## LaRh2Cu3 (P6/mmm)
r²SCAN results
stiffness matrix element C11: 164 GPa
stiffness matrix element C12: 125 GPa
stiffness matrix element C13: 99.4 GPa
stiffness matrix element C33: 247 GPa
stiffness matrix element C44: 54.2 GPa

## MgNiP4O12 (C2/c)
r2SCAN+U results
stiffness matrix element C44: 72.3 GPa
stiffness matrix element C55: 46.4 GPa
stiffness matrix element C66: 49.6 GPa
stiffness matrix element C15: 2.9 GPa
stiffness matrix element C25: -6.2 GPa
stiffness matrix element C35: -0.2 GPa

## SrHgAs2O7 (P-1)
r²SCAN results
stiffness matrix element C11: 133 GPa
stiffness matrix element C12: 44.5 GPa
stiffness matrix element C13: 58.0 GPa
stiffness matrix element C22: 109 GPa
stiffness matrix element C23: 41.4 GPa
stiffness matrix element C33: 126 GPa

## Zr2AsSe6 (C2/m)
r2SCAN+rVV10 results
stiffness matrix element C11: 42.9 GPa
stiffness matrix element C12: 21.8 GPa
stiffness matrix element C13: 36.0 GPa
stiffness matrix element C22: 93.1 GPa
stiffness matrix element C23: 26.1 GPa
stiffness matrix element C33: 49.2 GPa

## C5H9N3S (P-1)
r2SCAN+rVV10 results
stiffness matrix element C24: -12.2 GPa
stiffness matrix element C25: 7.1 GPa
stiffness matrix element C26: -4.9 GPa
stiffness matrix element C34: 1.4 GPa
stiffness matrix element C35: 0.7 GPa
stiffness matrix element C36: -1.4 GPa

## Y3Se2S (P-3m1)
r²SCAN results
stiffness matrix element C11: 140 GPa
stiffness matrix element C12: 49.7 GPa
stiffness matrix element C13: 75.9 GPa
stiffness matrix element C33: 114 GPa
stiffness matrix element C44: 69.8 GPa
stiffness matrix element C14: 35.3 GPa

## ScNi3Al2 (P6/mmm)
r²SCAN results
stiffness matrix element C11: 265 GPa
stiffness matrix element C12: 64.6 GPa
stiffness matrix element C13: 89.4 GPa
stiffness matrix element C33: 292 GPa
stiffness matrix element C44: 85.1 GPa

## La2Pd2GeSb (P-6m2)
r²SCAN results
stiffness matrix element C11: 151 GPa
stiffness matrix element C12: 99.8 GPa
stiffness matrix element C13: 52.8 GPa
stiffness matrix element C33: 105 GPa
stiffness matrix element C44: 32.3 GPa

## La2MgIn9 (P4/mmm)
r²SCAN results
stiffness matrix element C11: 75.7 GPa
stiffness matrix element C12: 37.3 GPa
stiffness matrix element C13: 42.3 GPa
stiffness matrix element C33: 68.8 GPa
stiffness matrix element C44: 33.9 GPa
stiffness matrix element C66: 25.5 GPa

## kawazulite (Bi2Te2Se)
r2SCAN+rVV10 results
stiffness matrix element C11: 75.6 GPa
stiffness matrix element C12: 19.5 GPa
stiffness matrix element C13: 17.6 GPa
stiffness matrix element C33: 31.9 GPa
stiffness matrix element C44: 16.5 GPa
stiffness matrix element C14: -8.7 GPa

## Y2ScAlO6 (P2_1/c)
r²SCAN results
stiffness matrix element C11: 335 GPa
stiffness matrix element C12: 140 GPa
stiffness matrix element C13: 124 GPa
stiffness matrix element C22: 337 GPa
stiffness matrix element C23: 132 GPa
stiffness matrix element C33: 306 GPa

## InIrO4 (P2_1/c)
r²SCAN results
stiffness matrix element C46: -41.2 GPa

## Mg3Rh3Ga (Cmmm)
r²SCAN results
stiffness matrix element C11: 178 GPa
stiffness matrix element C12: 76.0 GPa
stiffness matrix element C13: 76.4 GPa
stiffness matrix element C22: 175 GPa
stiffness matrix element C23: 50.3 GPa
stiffness matrix element C33: 199 GPa

## BiZrO4 (Cmmm)
r²SCAN results
stiffness matrix element C11: 317 GPa
stiffness matrix element C12: 8.3 GPa
stiffness matrix element C13: 107 GPa
stiffness matrix element C22: 338 GPa
stiffness matrix element C23: 146 GPa
stiffness matrix element C33: 356 GPa

## RbDyZnTe3 (Cmcm)
r2SCAN+rVV10 results
stiffness matrix element C11: 61.2 GPa
stiffness matrix element C12: 14.2 GPa
stiffness matrix element C13: 9.5 GPa
stiffness matrix element C22: 28.3 GPa
stiffness matrix element C23: 10.2 GPa
stiffness matrix element C33: 70.5 GPa

## RbNaZn2P2 (P-3m1)
r²SCAN results
stiffness matrix element C11: 133 GPa
stiffness matrix element C12: 36.2 GPa
stiffness matrix element C13: 12.8 GPa
stiffness matrix element C33: 48.9 GPa
stiffness matrix element C44: 18.8 GPa
stiffness matrix element C14: 5.3 GPa

## Zn5Ga (P4/mmm)
r²SCAN results
remark: elastically unstable
stiffness matrix element C11: 95.2 GPa
stiffness matrix element C12: 88.8 GPa
stiffness matrix element C13: 55.2 GPa
stiffness matrix element C33: 142 GPa
stiffness matrix element C44: -17.3 GPa
stiffness matrix element C66: 44.6 GPa

## La6RhIrPt2 (R3)
r²SCAN results
stiffness matrix element C11: 57.7 GPa
stiffness matrix element C12: 28.8 GPa
stiffness matrix element C13: 28.7 GPa
stiffness matrix element C33: 63.4 GPa
stiffness matrix element C44: 20.2 GPa
stiffness matrix element C14: -0.5 GPa

## Mg3Cu4Al7 (C2/m)
r²SCAN results
stiffness matrix element C44: 59.0 GPa
stiffness matrix element C55: 36.2 GPa
stiffness matrix element C66: 43.2 GPa
stiffness matrix element C15: -9.0 GPa
stiffness matrix element C25: 5.7 GPa
stiffness matrix element C35: -3.0 GPa

## SrAg2P4O12 (P4/nbm)
r²SCAN results
stiffness matrix element C11: 114 GPa
stiffness matrix element C12: 60.6 GPa
stiffness matrix element C13: 56.8 GPa
stiffness matrix element C33: 113 GPa
stiffness matrix element C44: 26.7 GPa
stiffness matrix element C66: 43.9 GPa

## PdGeS3 (Cmc2_1)
r2SCAN+rVV10 results
stiffness matrix element C44: 17.8 GPa
stiffness matrix element C55: 24.9 GPa
stiffness matrix element C66: 0.0 GPa

## AgCu2GeS4 (I-42m)
r²SCAN results
stiffness matrix element C11: 97.7 GPa
stiffness matrix element C12: 72.1 GPa
stiffness matrix element C13: 67.4 GPa
stiffness matrix element C33: 94.0 GPa
stiffness matrix element C44: 32.4 GPa
stiffness matrix element C66: 39.6 GPa

## CaY4Te5 (I4/m)
r2SCAN+rVV10 results
stiffness matrix element C16: 26.9 GPa

## C4HN5 (P2_1/c)
r2SCAN+rVV10 results
stiffness matrix element C46: 0.6 GPa

## SrCu4Ag (Cmmm)
r²SCAN results
stiffness matrix element C44: 23.0 GPa
stiffness matrix element C55: 47.9 GPa
stiffness matrix element C66: 26.2 GPa

## Ba2Ni2In3 (C2/m)
r²SCAN results
stiffness matrix element C46: 0.7 GPa

## Ba4ZrN4 (P-1)
r²SCAN results
stiffness matrix element C11: 90.6 GPa
stiffness matrix element C12: 42.5 GPa
stiffness matrix element C13: 43.1 GPa
stiffness matrix element C22: 80.9 GPa
stiffness matrix element C23: 46.8 GPa
stiffness matrix element C33: 92.5 GPa

## Na2TiSi4O11 (I4/m)
r²SCAN results
stiffness matrix element C11: 137 GPa
stiffness matrix element C12: 4.9 GPa
stiffness matrix element C13: 32.1 GPa
stiffness matrix element C33: 188 GPa
stiffness matrix element C44: 52.0 GPa
stiffness matrix element C66: 29.3 GPa

## Sc6BiAs2P3 (C2/m)
r²SCAN results
stiffness matrix element C11: 190 GPa
stiffness matrix element C12: 39.7 GPa
stiffness matrix element C13: 40.5 GPa
stiffness matrix element C22: 161 GPa
stiffness matrix element C23: 71.8 GPa
stiffness matrix element C33: 161 GPa

## MnPd2Pt (P4/mmm)
r²SCAN results
stiffness matrix element C11: 232 GPa
stiffness matrix element C12: 144 GPa
stiffness matrix element C13: 160 GPa
stiffness matrix element C33: 233 GPa
stiffness matrix element C44: 91.6 GPa
stiffness matrix element C66: 82.2 GPa

## MnGa2F6 (C2/c)
r2SCAN+U results
remark: elastically unstable
stiffness matrix element C44: 0.9 GPa
stiffness matrix element C55: 15.5 GPa
stiffness matrix element C66: 23.3 GPa
stiffness matrix element C15: 0.4 GPa
stiffness matrix element C25: 2.1 GPa
stiffness matrix element C35: 10.3 GPa

## CsTeF5 (Pnma)
r²SCAN results
stiffness matrix element C44: 7.5 GPa
stiffness matrix element C55: 5.7 GPa
stiffness matrix element C66: 11.1 GPa